Computed values

## PtAl2 (Fm-3m), fluorite-type structure, in tension along [211], other stresses relaxed
DFT (PBEsol) results
remark: not checked against measurements; in r2SCAN an instability sets in before the peak
critical engineering strain εc at peak tensile stress: 7.5 %

## NiSi₂ (nickel disilicide) (Fm-3m), fluorite-type structure, in tension along [100], other stresses relaxed
r2SCAN meta-GGA results
remark: not checked against measurements; in r2SCAN an instability sets in before the peak
critical engineering strain εc at peak tensile stress: 62.5 %

## W₅Si₃ (pentatungsten trisilicide) (I4/mcm), W5Si3-type structure, in tension along [001], other stresses relaxed
RPBE results
remark: not checked against measurements; in r2SCAN an instability sets in before the peak
critical engineering strain εc at peak tensile stress: 37.5 %

## NbAl₃ (niobium trialuminide) (I4/mmm), D022 structure, in tension along [100], other stresses relaxed
RPBE results
remark: not checked against measurements; in r2SCAN an instability sets in before the peak
critical engineering strain εc at peak tensile stress: 14.6 %